First-principles data

Task: estimate the r2SCAN+rVV10 result for Pm-3m LaMg(110) on P63/mmc InSe(0001).
Answer: shortest nearest-neighbour distance across the interface 2.52 Å and interfacial dipole energy -1.82 eV

Task: estimate the r2SCAN+rVV10 result for Pnma Cr3C2 (101)/P4_2/mnm GeO2 (110).
Answer: shortest nearest-neighbour distance across the interface 1.94 Å and interfacial dipole energy -0.95 eV

Q: What does r2SCAN+rVV10 give for P63/mmc Hf(10-11) on P31c Si3N4(10-10)?
A: The shortest nearest-neighbour distance across the interface is 2.08 Å and the interfacial dipole energy is -1.86 eV.

Task: estimate the r2SCAN+rVV10 result for Pnma Pt2Ge3 (100)/P4/nmm NaMgAs (101).
Answer: shortest nearest-neighbour distance across the interface 2.49 Å and interfacial dipole energy 1.98 eV